Task: estimate the HSE06@PBE result for ordered Mg₀.₂Cd₀.₈O (I-4).
Answer: calculated smallest direct gap 1.558 eV

Q: What does PBE+D3 give for ordered InP₀.₈₇₅As₀.₁₂₅ (Cm) (-3% equibiaxial strain in (010))?
A: The calculated smallest direct gap is 0.603 eV.